Computed values

Compound  Space group  System  Theory  Remark  Result
O₈P₂SnSr  C2/m, No. 12  -  r2SCAN  -  electron effective mass m* 0.63 m0
Cd₃Mg₂S₃Se₂  Imm2, No. 44  +0.5% strain applied along the [001] axis  r2SCAN  -  total energy per atom referenced to zero strain 0.037 meV/atom; tension-positive uniaxial stress 0.123 GPa
C2N2  Pbca  +1% biaxial strain in the (001) plane  HSE06+D3  -  mean atomic volume 17.6 Å3/atom
C₁₂H₁₈Cd₂Cl₄N₆Se₂  P1̄, No. 2  -  HSE06+D3(BJ)  -  lowest optical-branch frequency at the BZ center (negative for an imaginary mode) 39.89 cm^-1
Cl₆InSc  C2, No. 5  -  rev-vdW-DF2  -  formation energy per atom -1.77 eV/atom
Ca2WSeO8  P2/c  +0.75% uniaxial strain along [100]  PET-OMAD-S+D3(BJ) (machine-learned potential)  -  total energy per atom referenced to zero strain 0.190 meV/atom; tension-positive uniaxial stress 0.666 GPa
Br₂H₆SSe  R3m, No. 160  (0001) in-plane biaxial strain of +1%, no out-of-plane cell relaxation  rev-vdW-DF2  doubtful  electron effective mass m* 0.54 m0
Cu₄MoRh  F4̄3m, No. 216  -  WC  -  density of states N(E) averaged over approximately EF ± 0.2 eV 0.829 states/eV per atom